Calculated properties

* gas-phase reaction SiHMe3 + HF → SiHMe2F + CH4: CCSD(T)//PBE0-D3(BJ) enthalpy change of the reaction at 298 K -146.4 kJ mol⁻¹
* hydroxylated monoclinic ZrO2(-111) facet bearing 4.5 bridging OH groups per square nanometer, reaction Ru(tmm)(CO)3 → Ru(tmm)(CO)2* + CO (Ru(tmm)(CO)3 = tricarbonyl(trimethylenemethane)ruthenium) at a full inhibitor layer of butanal (bound by butanal + H* → C4H9O*; 3.0 per nm²), less one molecule per cell,, 1.33 nm² cell: r²SCAN+rVV10 r‡(Ru–O) for the reacting atoms 2.74 Å, r‡(Ru–C) for the reacting atoms 2.73 Å